hexagonal La2O3, Zr_La, M_tot = 1 μ_B at q = 0, M_tot = 0 μ_B at q = -1
functional: HSE06 + one-dimensional multiphonon theory
remark: such values missed their lab check badly, and real capture can be far faster
direct nonradiative multiphonon electron capture cross section at T = 300 K, initial charge state 0: 1.6e-14 cm²
direct nonradiative multiphonon electron capture cross section at T = 150 K, initial charge state 0: 2.2e-14 cm²
direct nonradiative multiphonon electron capture cross section at T = 450 K, initial charge state 0: 1.3e-14 cm²
Cn (300 K, direct multiphonon capture, defect charge q = 0 before capture): 1.8e-07 cm³/s
activation energy of the electron capture cross-section near 300 K, charge state 0: -0.01 eV

baddeleyite-type HfO2, Sn_Hf–Vac_O pair, O site with 3 Hf ligands, mean bond length 2.08 Å, net spin moment 0 μB when the charge is 0 and 1 μB when it is -1
functional: HSE06 + one-dimensional multiphonon theory
remark: near or past the s-wave limit, so it only shows fast capture; such values missed their lab check badly, and real capture can be far faster
direct nonradiative multiphonon electron capture cross section at T = 300 K, initial charge state 0: 4.4e-14 cm²
direct nonradiative multiphonon electron capture cross section at T = 150 K, initial charge state 0: 7e-14 cm²
direct nonradiative multiphonon electron capture cross section at T = 450 K, initial charge state 0: 3.1e-14 cm²
Cn (300 K, direct multiphonon capture, defect charge q = 0 before capture): 4.1e-07 cm³/s
activation energy of the electron capture cross-section near 300 K, charge state 0: -0.02 eV

monoclinic ZrO2 (space group P21/c, #14), S_O, O site with 3 Zr ligands, mean bond length 2.09 Å, net spin moment 0 μB when the charge is +2 and 1 μB when it is +1
functional: HSE06 + one-dimensional multiphonon theory
remark: it has rearranged away from the named sites; one charge is never the lowest (negative U); the host also self-traps holes; depends on where the coupling is taken; such values missed their lab check badly, and real capture can be far faster
hole trapping cross-section at 300 K, direct multiphonon mechanism, trap charge +1 before capture: 7.9e-18 cm²
hole trapping cross-section at 150 K, direct multiphonon mechanism, trap charge +1 before capture: 1.2e-18 cm²
hole trapping cross-section at 450 K, direct multiphonon mechanism, trap charge +1 before capture: 1.8e-17 cm²
hole capture coefficient Cp at 300 K by direct multiphonon capture, initial charge state +1: 5.1e-11 cm³/s
Ea(σp) near 300 K, q = +1 before capture: 0.06 eV

c-Si, Fe_Si, M_tot = 4 μ_B at q = 0, M_tot = 5 μ_B at q = -1
functional: DD-r²SCAN + one-dimensional multiphonon theory with HSE06 coupling
remark: the spin is unsure; from an extrapolated curve; other routes probably dominate; such values missed their lab check badly, and real capture can be far faster
hole trapping cross-section at 300 K, direct multiphonon mechanism, trap charge -1 before capture: 2.4e-18 cm²

4H-SiC, Ni_Si, at the h site of Si, total magnetic moment 2 μ_B for q = 0 and 3 μ_B for q = -1
functional: HSE06 + one-dimensional multiphonon theory
remark: from an extrapolated curve; other routes probably dominate; such values missed their lab check badly, and real capture can be far faster
hole trapping cross-section at 300 K, direct multiphonon mechanism, trap charge -1 before capture: 3.5e-15 cm²
hole trapping cross-section at 150 K, direct multiphonon mechanism, trap charge -1 before capture: 5.6e-15 cm²
hole trapping cross-section at 450 K, direct multiphonon mechanism, trap charge -1 before capture: 3.5e-15 cm²
hole capture coefficient Cp at 300 K by direct multiphonon capture, initial charge state -1: 3.2e-08 cm³/s
Ea(σp) near 300 K, q = -1 before capture: -0.01 eV

zinc-blende GaAs, Vac_Ga, M_tot = 2 μ_B at q = -1, M_tot = 1 μ_B at q = -2
functional: DD-r²SCAN + one-dimensional multiphonon theory with HSE06 coupling
remark: from an extrapolated curve; other routes probably dominate; such values missed their lab check badly, and real capture can be far faster
hole trapping cross-section at 300 K, direct multiphonon mechanism, trap charge -2 before capture: 6.2e-18 cm²

α-GaN, Ru_i, spin magnetic moments of 1 and 0 μB in charge states +1 and 0, respectively, metastable in charge state +1
functional: DD-r²SCAN + one-dimensional multiphonon theory with HSE06 coupling
remark: one charge is never the lowest (negative U); the spin is unsure; other routes probably dominate; such values missed their lab check badly, and real capture can be far faster
direct nonradiative multiphonon electron capture cross section at T = 300 K, initial charge state +1: 5.5e-16 cm²

monoclinic Ga2O3, Vac_Ga, Ga site with 4 O ligands, mean bond length 1.84 Å, net spin moment 2 μB when the charge is +1 and 1 μB when it is 0
functional: HISS + one-dimensional multiphonon theory with HSE06 coupling
remark: the same atoms are lower as another defect; one charge is never the lowest (negative U); the host also self-traps holes; such values missed their lab check badly, and real capture can be far faster
hole trapping cross-section at 300 K, direct multiphonon mechanism, trap charge 0 before capture: 2.7e-17 cm²

alpha-quartz SiO2 (space group P3221, #154), P_Si–Vac_O pair, spin magnetic moments of 1 and 0 μB in charge states 0 and -1, respectively, metastable in charge state -1
functional: DD-r²SCAN + one-dimensional multiphonon theory with HSE06 coupling
remark: such values missed their lab check badly, and real capture can be far faster
direct nonradiative multiphonon electron capture cross section at T = 300 K, initial charge state 0: 1.7e-16 cm²

β-Si3N4, Si_N, N site, CN = 3 (Si), d_avg = 1.73 Å, M = 1 μB (q = 0), 0 μB (q = -1), metastable at q = -1
functional: HISS + one-dimensional multiphonon theory with HSE06 coupling
remark: one charge is never the lowest (negative U); depends on where the coupling is taken; such values missed their lab check badly, and real capture can be far faster
direct nonradiative multiphonon electron capture cross section at T = 300 K, initial charge state 0: 1.9e-19 cm²

indium gallium zinc oxide InGaZnO4 (space group P2/m, #10), N_O–Vac_O pair, cation-ordered structure, O site coordinated by 2 Ga + 2 Zn (mean distance 1.99 Å) and O site coordinated by 2 Ga + 2 Zn (mean distance 1.99 Å), total magnetic moment 1 μB for q = +2 and 0 μB for q = +1, metastable configuration at q = +2
functional: HISS + one-dimensional multiphonon theory with HSE06 coupling
remark: the pair isn't bound at some charges; such values missed their lab check badly, and real capture can be far faster
hole trapping cross-section at 300 K, direct multiphonon mechanism, trap charge +1 before capture: 5.4e-18 cm²

c-In2O3, Li_In, In site with 6 O ligands, mean bond length 2.19 Å, net spin moment 1 μB when the charge is -1 and 0 μB when it is -2
functional: HSE06 + one-dimensional multiphonon theory
remark: one charge is never the lowest (negative U); the carrier changes its orbital on the way; the host also self-traps holes; from an extrapolated curve; near or past the s-wave limit, so it only shows fast capture; such values missed their lab check badly, and real capture can be far faster
hole trapping cross-section at 300 K, direct multiphonon mechanism, trap charge -2 before capture: 1.3e-13 cm²
hole trapping cross-section at 150 K, direct multiphonon mechanism, trap charge -2 before capture: 1.6e-13 cm²
hole trapping cross-section at 450 K, direct multiphonon mechanism, trap charge -2 before capture: 1.1e-13 cm²
hole capture coefficient Cp at 300 K by direct multiphonon capture, initial charge state -2: 6.6e-07 cm³/s
Ea(σp) near 300 K, q = -2 before capture: -0.01 eV